DFT results

amorphous InGaZnO4 quenched at 270 K/ps, O atom (bonded to 1 In, 1 Ga and 2 Zn; 3.69 Å from the defect) at an O vacancy holding two H (charge 0; as two H on metals; the missing O was bonded to 2 In and 2 Ga; nearest metals Ga at 1.8 Å, In at 2.1 Å, Ga at 2.4 Å, In at 2.5 Å and In at 3.6 Å); r2SCAN (remark: such values missed their lab check; a learned potential made the glass); ¹⁷O C_Q 2.65 MHz; EFG asymmetry parameter η 0.49
amorphous In-Ga-Zn oxide (In:Ga:Zn = 2:1:1), O atom (bonded to 2 Ga and 2 Zn; 2.82 Å from the defect) at an O vacancy holding one H (charge +1; as H on metal; the missing O was bonded to 1 In and 2 Ga; nearest metals In at 1.9 Å, Ga at 2.4 Å, Ga at 2.7 Å, Zn at 3.2 Å and Zn at 3.3 Å); r2SCAN (remark: such values missed their lab check; a learned potential made the glass; the sign means little, as η is near 1); ¹⁷O C_Q 3.04 MHz; EFG asymmetry parameter η 0.99
amorphous In-Ga-Zn oxide (In:Ga:Zn = 5:1:6), O atom (bonded to 2 In and 2 Zn; 3.80 Å from the defect) at an O vacancy holding two H (charge 0; as two H on metals; the missing O was bonded to 1 In and 3 Zn; nearest metals Zn at 1.9 Å, Zn at 1.9 Å, In at 2.1 Å, Zn at 2.2 Å and In at 3.6 Å); HSE06 on r²SCAN geometries (remark: such values missed their lab check; a learned potential made the glass); ¹⁷O C_Q -3.45 MHz
a-In–Ga–Zn–O with cation ratio In:Ga:Zn = 1:1:2, O atom (bonded to 1 Ga and 3 Zn; 3.65 Å from the defect) at an O vacancy holding two H (charge +2; as one H on metal and a hydroxyl; the missing O was bonded to 2 In and 2 Zn; nearest metals In at 2.0 Å, Zn at 2.5 Å, In at 2.8 Å, Zn at 3.1 Å and Zn at 3.5 Å); r2SCAN (remark: such values missed their lab check; a learned potential made the glass); ¹⁷O C_Q -3.63 MHz; EFG asymmetry parameter η 0.39
amorphous In2O3, O atom (neighbours In at 2.03 Å (which has 4 O), In at 2.08 Å (6 O), In at 2.09 Å (5 O); 2.72 Å from the defect) at an O vacancy holding one H (charge +1; as H on metal; the missing O was bonded to 4 In; nearest metals In at 2.0 Å, In at 2.1 Å, In at 2.4 Å, In at 2.4 Å and In at 3.7 Å); LAK on r²SCAN geometries (remark: such values missed their lab check; a learned potential made the glass); ¹⁷O C_Q 4.46 MHz; EFG asymmetry parameter η 0.54
a-In–Ga–Zn–O with cation ratio In:Ga:Zn = 2:1:3, O atom (bonded to 1 In, 1 Ga and 2 Zn; 3.45 Å from the defect) at interstitial H (charge -1; as a hydroxyl; nearest metals Zn at 2.4 Å, Zn at 2.6 Å, In at 2.7 Å, In at 2.7 Å and Zn at 2.8 Å); HSE06 on r²SCAN geometries (remark: such values missed their lab check; a learned potential made the glass; it may ionize in a larger cell; metals trap two of the electrons, and in HSE06 such forms are almost never as stable as charge +1; includes a lasting rearrangement of the glass); ¹⁷O C_Q 3.59 MHz
amorphous In-Ga oxide (In:Ga = 3:1), O atom (bonded to 4 In; to 3 In without the defect; 3.33 Å from the defect) at an O vacancy (charge +2; the missing O was bonded to 3 In and 1 Ga; nearest metals In at 2.4 Å, In at 2.4 Å, In at 2.7 Å, Ga at 3.0 Å and Ga at 3.5 Å); LAK on r²SCAN geometries (remark: such values missed their lab check; a learned potential made the glass; includes a lasting rearrangement of the glass; the sign means little, as η is near 1); ¹⁷O C_Q -2.65 MHz
a-In–Ga–Zn–O with cation ratio In:Ga:Zn = 10:1:1, O atom (bonded to 4 In at 2.14 to 2.24 Å), defect-free, quenched sample 2; r2SCAN (remark: such values missed their lab check; a learned potential made the glass); ¹⁷O C_Q -2.54 MHz; EFG asymmetry parameter η 0.47
amorphous In-Zn oxide (In:Zn = 2:1), O atom (bonded to 3 In at 2.05 to 2.34 Å), defect-free, quenched sample 1; HSE06 on r²SCAN geometries (remark: such values missed their lab check; a learned potential made the glass); ¹⁷O C_Q -4.44 MHz
a-In–Ga–Zn–O with cation ratio In:Ga:Zn = 1:1:4, O atom (bonded to 1 Ga and 2 Zn; 3.73 Å from the defect) at an O vacancy (charge 0; the missing O was bonded to 1 In, 1 Ga and 1 Zn; nearest metals Ga at 1.4 Å, Zn at 1.5 Å, In at 2.8 Å, Ga at 3.3 Å and Zn at 3.5 Å); LAK on r²SCAN geometries (remark: such values missed their lab check; a learned potential made the glass); ¹⁷O C_Q 4.02 MHz
a-In–Ga–Zn–O with cation ratio In:Ga:Zn = 4:2:3, O atom (bonded to 1 In, 1 Ga and 1 Zn; 3.19 Å from the defect) at an O vacancy holding one H (charge -1; as H on metal; the missing O was bonded to 3 In; nearest metals In at 1.7 Å, In at 2.1 Å, In at 2.3 Å, Ga at 3.0 Å and Zn at 3.1 Å); LAK on r²SCAN geometries (remark: such values missed their lab check; a learned potential made the glass; it may ionize in a larger cell; metals trap two of the electrons, and in HSE06 such forms are almost never as stable as charge +1; the sign means little, as η is near 1); ¹⁷O C_Q 4.39 MHz
a-In–Ga–Zn–O with cation ratio In:Ga:Zn = 4:1:1, O atom (bonded to 4 In; 3.42 Å from the defect) at an O vacancy (charge 0; the missing O was bonded to 3 In; nearest metals In at 1.5 Å, In at 1.9 Å, In at 2.9 Å, In at 3.5 Å and In at 3.7 Å); LAK on r²SCAN geometries (remark: such values missed their lab check; a learned potential made the glass; the structure isn't a minimum in HSE06); ¹⁷O C_Q -1.84 MHz
amorphous In-Ga-Zn oxide (In:Ga:Zn = 3:1:1), O atom (bonded to 2 In and 2 Ga; to 1 In and 2 Ga without the defect; 3.44 Å from the defect) at an O vacancy (charge +2; the missing O was bonded to 2 In and 2 Zn; nearest metals Zn at 2.2 Å, In at 2.4 Å, In at 2.5 Å, Zn at 2.7 Å and Ga at 3.4 Å); LAK on r²SCAN geometries (remark: such values missed their lab check; a learned potential made the glass); ¹⁷O C_Q 2.38 MHz
amorphous In-Ga-Zn oxide (In:Ga:Zn = 3:1:2), O atom (bonded to 2 In and 1 Ga; 2.76 Å from the defect) at interstitial H (charge +1; as a hydroxyl; nearest metals Zn at 2.5 Å, In at 2.5 Å, Zn at 2.7 Å, In at 2.8 Å and Ga at 3.5 Å); HSE06 on r²SCAN geometries (remark: such values missed their lab check; a learned potential made the glass; includes a lasting rearrangement of the glass); ¹⁷O C_Q 5.26 MHz
amorphous In-Ga-O with In:Ga = 1:5, O atom (bonded to 3 Ga; 3.92 Å from the defect) at interstitial H (charge +1; as a hydroxyl; nearest metals Ga at 2.4 Å, Ga at 2.5 Å, In at 2.7 Å, Ga at 2.8 Å and Ga at 3.0 Å); LAK on r²SCAN geometries (remark: such values missed their lab check; a learned potential made the glass); ¹⁷O C_Q 5.67 MHz
amorphous In-Zn-O with In:Zn = 1:1, O atom (bonded to 2 In and 2 Zn; 2.33 Å from the defect) at interstitial H (charge +1; as a hydroxyl; nearest metals Zn at 2.5 Å, In at 2.6 Å, In at 2.6 Å, Zn at 2.6 Å and Zn at 2.9 Å); LAK on r²SCAN geometries (remark: such values missed their lab check; a learned potential made the glass; includes a lasting rearrangement of the glass); ¹⁷O C_Q 2.44 MHz
amorphous In-Zn-O with In:Zn = 5:1, O atom (bonded to 3 In at 2.05 to 2.18 Å), defect-free, quenched sample 2; LAK on r²SCAN geometries (remark: such values missed their lab check; a learned potential made the glass); ¹⁷O C_Q 3.96 MHz
amorphous In-Ga-O with In:Ga = 1:1, O atom (bonded to 3 In and 1 Ga; 3.51 Å from the defect) at interstitial H (charge +1; as a hydroxyl; nearest metals Ga at 2.4 Å, In at 2.7 Å, Ga at 2.8 Å, In at 2.9 Å and In at 3.1 Å); HSE06 on r²SCAN geometries (remark: such values missed their lab check; a learned potential made the glass; includes a lasting rearrangement of the glass); ¹⁷O C_Q 3.79 MHz
a-In–Ga–Zn–O with cation ratio In:Ga:Zn = 1:4:1, O atom (bonded to 2 In and 2 Ga; 3.11 Å from the defect) at an O vacancy (charge +2; the missing O was bonded to 2 In and 1 Ga; nearest metals Ga at 2.2 Å, In at 2.5 Å, In at 2.6 Å, Ga at 3.1 Å and In at 3.4 Å); HSE06 on r²SCAN geometries (remark: such values missed their lab check; a learned potential made the glass); ¹⁷O C_Q -2.42 MHz
amorphous In-Ga-Zn oxide (In:Ga:Zn = 2:2:1), O atom (bonded to 1 In, 1 Ga and 2 Zn; 2.82 Å from the defect) at interstitial H (charge +1; as a hydroxyl; nearest metals Zn at 2.3 Å, Zn at 2.5 Å, In at 2.7 Å, Ga at 2.9 Å and Ga at 3.0 Å); HSE06 on r²SCAN geometries (remark: such values missed their lab check; a learned potential made the glass; includes a lasting rearrangement of the glass); ¹⁷O C_Q 2.70 MHz
a-In–Ga–Zn–O with cation ratio In:Ga:Zn = 1:3:2, O atom (neighbours Zn at 1.90 Å (which has 3 O), Zn at 1.98 Å (4 O), Zn at 1.98 Å (4 O), Zn at 2.07 Å (4 O); 2.48 Å from the defect) at an O vacancy holding one H (charge +1; as H on metal; the missing O was bonded to 1 In, 1 Ga and 2 Zn; nearest metals Ga at 1.7 Å, Zn at 2.1 Å, Zn at 2.3 Å, In at 2.8 Å and Ga at 3.5 Å); r2SCAN (remark: such values missed their lab check; a learned potential made the glass); ¹⁷O C_Q 3.09 MHz; EFG asymmetry parameter η 0.36
amorphous Ga2O3, O atom (bonded to 3 Ga at 1.91 to 1.96 Å), defect-free, quenched sample 4; HSE06 on r²SCAN geometries (remark: such values missed their lab check; a learned potential made the glass); ¹⁷O C_Q 5.02 MHz
amorphous In-Ga-Zn oxide (In:Ga:Zn = 2:1:2), O atom (bonded to 2 In and 1 Ga; to 3 In and 1 Ga without the defect; 3.75 Å from the defect) at interstitial H (charge +1; as a hydroxyl; nearest metals Ga at 2.3 Å, Zn at 2.4 Å, Ga at 2.5 Å, Ga at 2.9 Å and In at 3.3 Å); LAK on r²SCAN geometries (remark: such values missed their lab check; a learned potential made the glass; includes a lasting rearrangement of the glass); ¹⁷O C_Q 2.94 MHz
amorphous In-Zn-O with In:Zn = 1:3, O atom (bonded to 4 Zn; 2.54 Å from the defect) at an O vacancy holding one H (charge -1; as H on metal; the missing O was bonded to 4 Zn; nearest metals Zn at 1.3 Å, Zn at 1.7 Å, Zn at 1.7 Å, Zn at 2.8 Å and In at 3.3 Å); HSE06 on r²SCAN geometries (remark: such values missed their lab check; a learned potential made the glass; it may ionize in a larger cell; metals trap two of the electrons, and in HSE06 such forms are almost never as stable as charge +1; includes a lasting rearrangement of the glass); ¹⁷O C_Q -1.73 MHz